{"formula": "dissociative electron ionisation of isolated SiCl2(CO) (products: SiCl2, CO⁺, 2 e⁻)", "xc": "r²SCAN-D4//ωB97X-D3(BJ)", "remark": "not checked against measurements", "thermochemical threshold energy at 0 K [eV]": 13.91}